First-principles data

| crystal | symmetry | method | electronic DOS in a window of about ±0.4 eV centered on the Fermi energy [states/eV per atom] | polycrystalline shear modulus in the Voigt-Reuss-Hill approximation [GPa] | Young's modulus E in the Hill approximation [GPa] | isotropic Poisson ratio (VRH) | longitudinal wave velocity of the polycrystalline aggregate [km s⁻¹] | transverse sound velocity v_t of the polycrystalline aggregate [km s⁻¹] |
|---|---|---|---|---|---|---|---|---|
| AgCa6Pd5 | Cmmm | PBEsol | 0.344 | 24.04 | 63.59 | 0.322 | 4.010 | 2.053 |